Calculated properties

According to MACE-MPA-0 (machine-learned potential), Ta substituting for Sc in ScRhPt2 in P4/mmm (1 in 8) has a substitution energy of 0.42 eV.

At the r²SCAN level, BaPbSrCaTe₄ in P2/m, no. 10 shows a mean distance from Ba to its 6 nearest neighbours of 3.410 Å and a mean distance from Pb to its 6 nearest neighbours of 3.385 Å.

According to GGA-PBEsol, the (101) surface plane of MoPt₃Cu₂ in P4/mmm, no. 123 (10.7 Å film) has a density of states within about 0.2 eV of the Fermi level of 0.726 states/eV per atom.

At the MACE-MPA-0 (machine-learned potential) level, Mg₆Bi₂N in Fm3̄m, no. 225 shows a shear modulus (Hill average) of 14.50 GPa, a Young's modulus (Hill average) of 39.28 GPa, an elastic constant C11 of 62.17 GPa, an elastic constant C12 of 36.33 GPa, an elastic constant C44 of 15.67 GPa and a Poisson's ratio (Hill average) of 0.354.